thermal ALD, film: Ti5Si3, starting surface: Ti5Si3(0001), mixed Si/Ti termination, pulse sequence: Ti(C6H6)2, SiH3N(CH3)2, doses: 10 Pa for 2 s then 100 Pa for 10 s, with 5 s purges
functional: a mean-field microkinetic model on rev-vdW-DF2 (worse than guessing on published processes)
remark: this model missed its lab check; growth from the precursor alone may be false; the model has no sink for the precursor's carbon, so any that stays limits growth; no growth of Ti5Si3; that may be false, as this functional puts deposition too far uphill; not yet steady
net Si deposition per ALD cycle at 200 °C: 0.00 atoms/nm²
net Ti deposition per ALD cycle at 200 °C: 0.00 atoms/nm²